[revTPSS] Ag5SbO4Se (P4/nmm): near-Fermi-level density of states (DOS, window half-width ≈ 0.4 eV) = 0.118 states/eV per atom
[r²SCAN+SOC] Sc6CuTeSe (P-62m): near-Fermi-level density of states (DOS, window half-width ≈ 0.4 eV) = 1.011 states/eV per atom, energy per atom referenced to the P-6 atomic arrangement = 1.874 meV/atom
[r²SCAN-L] rhombohedral B13O2 (#166) (remark: doubtful: the average over energy may be far from the value at the Fermi level itself, and can even change the other way): near-Fermi-level density of states (DOS, window half-width ≈ 0.4 eV) = 0.183 states/eV per atom
[PBEsol+SOC] cubic CrPd12 (#204) (remark: not the ground state): near-Fermi-level density of states (DOS, window half-width ≈ 0.4 eV) = 1.442 states/eV per atom, highest spin magnetic moment among all atomic sites = 1.729 μB, maximum absolute local orbital moment = 0.083 μB
[r²SCAN+rVV10] trigonal AlBNSb (#156): near-Fermi-level density of states (DOS, window half-width ≈ 0.4 eV) = 0.148 states/eV per atom
[vdW-DF2] trigonal Ga2SbNAs2 (#156): near-Fermi-level density of states (DOS, window half-width ≈ 0.4 eV) = 0.328 states/eV per atom
[r2SCAN meta-GGA] Ni6CoSi7 (P4/mmm): near-Fermi-level density of states (DOS, window half-width ≈ 0.4 eV) = 0.335 states/eV per atom
[vdW-DF-cx] monoclinic In2GaAs3 (#12), +2% biaxial strain in (001), no Poisson relaxation: near-Fermi-level density of states (DOS, window half-width ≈ 0.4 eV) = 0.329 states/eV per atom
[DFT-LDA] cubic CrSn12 (#204): near-Fermi-level density of states (DOS, window half-width ≈ 0.4 eV) = 0.546 states/eV per atom, spin polarization near the Fermi level = 2.18 %, highest spin magnetic moment among all atomic sites = 3.569 μB
[HSE06 hybrid DFT] triclinic Ba2MnNiAs2N (#1), ↑↑ spin arrangement: near-Fermi-level density of states (DOS, window half-width ≈ 0.4 eV) = 0.133 states/eV per atom, spin polarization near the Fermi level = 98.88 %, highest spin magnetic moment among all atomic sites = 2.679 μB
[DFT-LDA] Ti3NbSi2 (Fmm2): near-Fermi-level density of states (DOS, window half-width ≈ 0.4 eV) = 0.623 states/eV per atom
[SG4] orthorhombic NiPd3Au3Al (#40) (remark: doubtful): near-Fermi-level density of states (DOS, window half-width ≈ 0.4 eV) = 0.512 states/eV per atom